SnBiSbTe<sub>4</sub>, two-dimensional crystal by DFT-PBE => IP 5.09 eV
HfTa2C3 (Immm), B substituting for C (site 2 of 2), 16.7% B by PBEsol+SOC => density of electronic states g(E) within roughly 0.4 eV on either side of the Fermi level 0.287 states/eV per atom